First-principles data

Formula; Symmetry; System; Functional; Remark; Electron affinity [eV]; lab value
zinc-blende GaAs; F-43m; (110) surface, 4.0 Å film; HSE06@PBE; -; 3.4; electron affinity 4.07 eV (single crystal, (110) face, photoelectric threshold minus gap)
(112̄0) ordered CdS₀.₅Se₀.₅ surface; P3m1; film 4.3 angstroms in thickness; LDA; -; 3.9; -
Sn3PbO4; -; neutral Sn vacancy (site 1 of 2) in a sheet, 32-atom cell; r2SCAN+rVV10; doubtful; 5.1; -
(100) ordered Sc₀.₆Al₀.₄N surface; C2/m; film 13.9 angstroms in thickness; vdW-DF-C09; -; 3.6; -
(110) zinc blende InP surface; F4̄3m; film 6.2 angstroms in thickness; GGA-PBE; -; 4.6; electron affinity 4.38 eV (single crystal, (110) face, photoelectric threshold minus gap)
SnSiO4; P21; (100) surface, 4.6 Å film; GGA-PBE; -; 5.3; -
(100) ordered AlP₀.₆As₀.₄ surface; Imm2; film 3.9 angstroms in thickness; r²SCAN; -; 3.7; -
(112̄0) CdN₂Si surface; R3m; film 6.3 angstroms in thickness; GGA-PBEsol; -; 4.6; -